Relaxed structures from a DFT study of the aqueous cleavage of the W-O bond of WO2(OH)-OWO2OH (a cluster model of WO3) by HF2⁻; 3 further explicit waters

They can include metastable forms and fragments. Learned potentials proposed many of the starting structures.

An intermediate (2 F, 9 H, 10 O and 2 W atoms, charge -1, singlet), relaxed in B3LYP-D4 in a continuum of water:
23
pbc="F F F"
O -3.754 -1.844 -0.394
W -2.405 -0.721 -0.404
O -3.012 0.902 -0.055
O -1.67 -0.73 -2.015
O -1.126 -1.238 0.9
W 0.462 -0.933 1.912
O 1.596 -1.751 0.716
O 0.267 -2.196 3.062
O 0.74 0.881 0.554
F -0.529 0.453 2.841
F 1.955 -0.072 2.795
O -1.139 2.793 0.615
O 2.745 -1.138 -1.47
O 0.728 0.501 -2.144
H -1.886 2.189 0.386
H 0.079 1.619 0.667
H 2.821 -1.915 -2.046
H 0.795 0.74 -0.426
H 2.065 -0.555 -1.892
H 2.07 -1.496 -0.162
H 0.723 1.282 -2.717
H -1.355 3.141 1.494
H -0.17 0.086 -2.216

An intermediate (2 F, 9 H, 10 O and 2 W atoms, charge -1, singlet), relaxed in B3LYP-D4 in a continuum of water:
23
pbc="F F F"
O -0.081 -1.76 -2.051
W -0.251 -0.029 -1.82
O -1.698 0.379 -2.688
O 0.997 0.646 -3.144
O -0.929 -0.132 -0.02
W -1.124 -0.986 1.666
O -2.828 -1.346 1.555
O -1.076 0.41 2.719
O -0.773 -2.893 0.339
F -0.791 -2.367 2.995
F 0.952 -1.134 1.583
O 1.771 -0.14 -0.644
O 0.281 2.53 1.515
O -0.023 2.12 -1.081
H 2.184 0.723 -0.483
H 0.671 2.63 -1.527
H -0.203 1.829 2.007
H -0.493 -2.643 -0.577
H -0.083 -3.491 0.668
H -0.112 3.365 1.809
H 0.084 2.28 -0.094
H 1.58 -0.522 0.257
H 1.946 0.53 -2.984

An intermediate (2 F, 9 H, 10 O and 2 W atoms, charge -1, singlet), relaxed in B3LYP-D4 in a continuum of water:
23
pbc="F F F"
O -0.982 1.921 1.625
W -1.583 0.36 1.083
O -0.773 -0.789 2.428
O -3.212 0.299 1.68
O 0.479 -0.059 0.142
W 1.845 0.902 -0.956
O 2.95 1.237 0.35
O 2.519 -0.508 -1.701
O 0.738 2.799 -0.196
F 0.25 1.102 -2.237
F 2.562 2.245 -2.153
O -1.948 -1.805 0.205
O -1.964 0.779 -0.755
O 0.611 -2.755 0.079
H -2.308 -1.764 -0.695
H 0.168 3.196 -0.874
H 0.637 -1.038 0.111
H 0.124 2.583 0.56
H -1.107 -2.318 0.133
H -1.204 0.879 -1.374
H 1.009 -3.205 0.841
H 0.996 -3.176 -0.706
H 0.192 -0.887 2.412

An intermediate (2 F, 9 H, 10 O and 2 W atoms, charge -1, singlet), relaxed in B3LYP-D4 in a continuum of water:
23
pbc="F F F"
O -1.908 -1.461 -1.331
W -0.431 -1.591 -2.299
O -0.289 -0.149 -3.315
O -0.535 -3.014 -3.321
O 1.091 -1.684 -1.169
W 1.706 -1.789 0.644
O 0.713 -3.099 1.182
O 3.288 -2.42 0.349
O 1.278 0.282 0.547
F -2.16 1.062 2.119
F 2.059 -1.113 2.425
O 0.435 1.63 2.591
O -2.256 1.004 -0.257
O 0.151 1.731 -1.358
H 0.72 1.258 3.44
H 0.89 0.764 -0.242
H -2.202 1.018 1.063
H 1.015 0.795 1.386
H -1.438 1.429 -0.614
H -2.208 0.073 -0.607
H 0.555 2.589 -1.562
H -0.531 1.445 2.536
H 0.058 1.24 -2.209

An intermediate (2 F, 9 H, 10 O and 2 W atoms, charge -1, singlet), relaxed in B3LYP-D4 in a continuum of water:
23
pbc="F F F"
O 0.368 -1.087 -3.209
W -0.558 -0.31 -1.96
O -2.028 -1.23 -1.876
O -1.303 1.203 -2.923
O 0.392 -1.01 -0.427
W 0.719 -1.907 1.194
O 2.391 -2.344 0.998
O -0.123 -3.401 0.907
O 1.352 0.185 1.869
F 0.692 2.247 0.56
F 0.652 -1.989 3.137
O -1.333 -0.936 1.713
O -1.379 1.003 -0.145
O 1.145 1.275 -1.755
H -1.514 -0.166 1.115
H 1.091 1.019 1.358
H -2.131 1.564 -0.392
H 1.211 0.375 2.809
H -0.647 1.613 0.196
H -0.682 1.913 -3.149
H 2.018 0.852 -1.779
H -1.421 -0.606 2.621
H 1.089 1.737 -0.863

The products' complex (2 F, 9 H, 10 O and 2 W atoms, charge -1, singlet), relaxed in B3LYP-D4 in a continuum of water:
23
pbc="F F F"
O -0.37 -2.128 -2.245
W -0.37 -0.389 -2.596
O -0.325 -0.154 -4.341
O -1.854 0.351 -1.969
O 1.154 0.364 -1.786
W 0.764 0.717 2.388
O 0.985 0.687 4.095
O 1.685 2.049 1.766
O -0.443 -0.691 1.46
F 2.022 -0.649 1.927
F -0.931 1.604 2.344
O 0.278 -2.845 0.282
O -2.76 -0.249 0.483
O 1.319 2.829 -0.896
H 1.235 -2.997 0.308
H 1.216 1.325 -1.489
H -3.278 -1.068 0.438
H -0.093 -1.549 1.02
H -1.394 -0.504 1.119
H -2.509 -0.041 -0.457
H 1.513 2.668 0.053
H 0.069 -2.641 -0.668
H 2.087 3.312 -1.238

The products' complex (2 F, 9 H, 10 O and 2 W atoms, charge -1, singlet), relaxed in B3LYP-D4 in a continuum of water:
23
pbc="F F F"
O -0.626 -2.72 2.367
W 0.118 -2.387 0.829
O 1.997 -2.7 1.226
O -0.116 -3.832 -0.102
O 0.702 -0.356 1.793
W -0.007 2.487 -0.88
O 1.001 3.52 -1.843
O 1.106 1.798 0.296
O 0.043 0.835 -1.945
F -0.735 3.88 0.257
F -1.714 2.764 -1.884
O 1.134 -1.307 -0.904
O -1.605 1.333 0.403
O -1.36 -1.298 0.097
H 0.863 0.444 1.217
H 0.07 -0.074 2.472
H -2.514 1.53 0.131
H 2.428 -2.038 1.79
H 0.715 -0.495 -1.32
H -1.513 0.339 0.337
H -1.495 -1.37 -0.861
H -0.569 0.766 -2.693
H 2.078 -1.118 -0.784

The reactants' complex (2 F, 9 H, 10 O and 2 W atoms, charge -1, singlet), relaxed in B3LYP-D4 in a continuum of water:
23
pbc="F F F"
O -1.192 -1.385 2.747
W -0.173 0.012 2.565
O 0.104 0.655 4.156
O 1.506 -0.433 1.901
O -1.042 1.365 1.614
W -1.781 1.522 -0.213
O -3.307 0.757 0.109
O -2.14 3.218 -0.225
O -1.632 1.265 -2.117
F 0.913 -1.378 -1.899
F 1.678 0.697 -2.554
O 2.147 -2.307 0.255
O 0.464 1.924 -0.535
O -0.846 -0.631 -0.155
H 1.721 -1.2 1.26
H -1.503 0.365 -2.456
H 1.351 -0.272 -2.287
H 1.726 -2.044 -0.601
H 1.745 -3.159 0.488
H 0.909 1.521 -1.322
H 1.049 1.756 0.222
H -0.18 -0.917 -0.843
H -1.517 -1.33 -0.114
